Computed values

r2SCAN meta-GGA run on polar orthorhombic (Pca21) ZrO2 with Al on 6.25% of the cation sites and Ta on 6.25% of the cation sites, stress-free, one quasi-random Zr28Al2Ta2O64 cell (remark: not checked against measurements) finished: Hill bulk modulus, B_H = 179 GPa, Hill-averaged shear modulus = 94 GPa
HSE06 hybrid DFT run on polar orthorhombic (Pca21) Hf0.5Zr0.5O2 with Al on 6.25% of the cation sites, Ce on 3.12% of the cation sites and compensating vacancies on 1.56% of the O sites, stress-free, one quasi-random Zr15Hf14Al2CeO63 cell (remark: not checked against measurements) finished: Hill bulk modulus, B_H = 198 GPa, Hill-averaged shear modulus = 95 GPa